Crystal	Space group	Method	Remark	Formation energy referenced to the Fm$\bar{3}$m phases of Li$_{2}$O and Li$_{2}$S [meV per atom]
Li$_{8}$S$_{3}$O	Pm$\bar{3}$m, #221	PET-MAD-S 1.6 (machine-learned potential)	doubtful: the cell and its end members may not have kept one structure	87.52